tetragonal Li₃Zn₂Be₈B₃O₁₆ [P4̄, no. 81] | r2SCAN | strain ε of the best symmetry-retaining coincidence lattice with Ge(001) 0.4 % | minimum coincidence cell area A_min on Ge(001) (misfit ≤ 2%) 16 Å² | epitaxial strain on Ge(001) (best simple symmetry-preserving lattice match) 0.4 % | lattice mismatch strain with Ge(001) at the best simple match 0.4 %
ThHf6ZrO16 [P-42m] | r2SCAN | strain ε of the best symmetry-retaining coincidence lattice with Ge(001) 0.7 % | minimum coincidence cell area A_min on Ge(001) (misfit ≤ 2%) 32 Å² | epitaxial strain on Ge(001) (best simple symmetry-preserving lattice match) 0.7 % | lattice mismatch strain with Ge(001) at the best simple match 0.7 %